Computed values

the aqueous conversion of [Pb(C2H3N3)(H2O)5]²⁺ (distorted pentagonal pyramidal, singlet, ligand bound by 1 ring N, protonated at ring N) to [Pb(C2H3N3)(H2O)4]²⁺ (square pyramidal, singlet, ligand bound by 1 ring N, protonated at ring N), balanced by liquid water; ligand, in any protonation state: 1,2,4-triazole | PBE0-D3(BJ)/SMD//B3LYP-D4 with no outer waters (remark: not checked against measurements) | ΔG° at 25 °C -8.9 kJ mol⁻¹
low-density amorphous structure of InGaZnO4 at 5.53 grams per cubic centimetre, In atom (bonded to 4 O; 3.28 Å from the defect) at an O vacancy holding one H (charge +1; as H on metal; the missing O was bonded to 1 In, 1 Ga and 2 Zn; nearest metals Ga at 1.9 Å, Zn at 2.0 Å, In at 2.3 Å, Zn at 2.6 Å and Ga at 3.5 Å) | HSE06 on r2SCAN geometries (remark: such values missed their lab check, which had only other elements; a learned potential made the glass; the sign means little, as η is near 1) | ¹¹⁵In NMR quadrupolar coupling parameter C_Q 197 MHz
otherwise clean GaN(10-10), band of the bend of NH bonded to three Ga (2 modes per cell) at the reacting site before the step H* + H* → H2(g) (at two bonded surface atoms (Ga-H and N-H)), in-plane cell area of 1.3 nm² | r2SCAN+rVV10 | intensity-weighted centroid of the harmonic frequencies 943 1/cm | harmonic frequency ω of the deuterated analog (D for H) 733 1/cm
Si3H8* → SiH3SiH2SiH2* + H* on Si-terminated C54-TiSi2(111) with 10.3 Cl/nm² preadsorbed, in-plane cell area 1.36 nm² | r2SCAN+rVV10//rev-vdW-DF2 (remark: not checked against measurements; the surface itself rearranges; the layer rearranges into a lower form than its reference; an adsorbed state may be short-lived; it may split as it lands; the layer has a lower arrangement that the search missed; may include a further rebuilding of the surface) | Δ_rE for separately adsorbed species 0.05 eV
cubic C in Fd-3m, cubic, substitutional Bi on the C site at the (111) intrinsic stacking fault, charge state +1, relative to its bulk site | HSE06 on r2SCAN geometries (VASP) (remark: not checked against measurements) | site energy ΔE in a hexagonal (ABA) stacking environment, 0.3 Å from the central plane of the planar defect -0.866 eV | site energy ΔE in a hexagonal (ABA) stacking environment, 1.8 Å from the central plane of the planar defect -0.452 eV
Cl interstitial in amorphous In-Ga-Zn-O (In:Ga:Zn = 2:3:1), at a site hosting a chloride anion at q = -1, Cl coordinated to Zn (2.39 Å) and In (2.92 Å), E_F = E_C, ½Cl2 reference | DD-PBE0 (remark: a learned potential made the glass; not checked against measurements; one site in one model) | formation energy at charge -1 -1.69 eV
pseudomorphic Zn on Ag(100), 1 monolayer | r2SCAN+rVV10 | surface work function 4.17 eV | closest film–substrate contact to Ag, first film layer 2.73 Å | first-layer Bader charge per atom 0.13 e | surface-layer spin moment per atom, magnitude, from Hirshfeld analysis 0.00 μ_B
(Mg, Ta)-codoped w-AlN with Mg on 8.33% and Ta on 4.17% of cation sites, fully relaxed Al42Mg4Ta2N48 supercell, one special quasi-random structure | DFT-r2SCAN (remark: not checked against measurements) | unit-cell parameter a 3.145 Å | cell parameter c 5.007 Å